{"formula": "L12 Pt3Ag", "sg": "Pm-3m", "case": "-0.8% uniaxial strain along [001]", "xc": "GGA-PBEsol", "remark": "without LO-TO splitting", "top optical phonon [cm⁻¹]": 207}
{"formula": "Pd5SiP", "sg": "No. 123", "xc": "GGA-PBEsol", "remark": "without LO-TO splitting", "top optical phonon [cm⁻¹]": 354}
{"formula": "ZnSr2O2Br2", "sg": "No. 12", "xc": "MACE-MPA-0 (machine-learned potential)", "remark": "without LO-TO splitting", "top optical phonon [cm⁻¹]": 659}
{"formula": "CuNiLa2", "sg": "No. 38", "xc": "HSE", "remark": "without LO-TO splitting", "top optical phonon [cm⁻¹]": 137}
{"formula": "LuBS3", "sg": "No. 12", "case": "lattice parameters set to LaBS3 values", "xc": "r²SCAN", "remark": "without LO-TO splitting", "top optical phonon [cm⁻¹]": 670}
{"formula": "In3Ru", "sg": "No. 136", "case": "+2.4% [110] uniaxial strain, lateral dimensions fixed", "xc": "GGA-PBEsol", "remark": "without LO-TO splitting", "top optical phonon [cm⁻¹]": 243}
{"formula": "PbTa3", "sg": "No. 123", "xc": "GGA-PBEsol", "remark": "without LO-TO splitting", "top optical phonon [cm⁻¹]": 184}
{"formula": "NbTi3Sb2P2", "sg": "P3m1", "xc": "PET-OMat-S (machine-learned potential)", "remark": "without LO-TO splitting", "top optical phonon [cm⁻¹]": 407}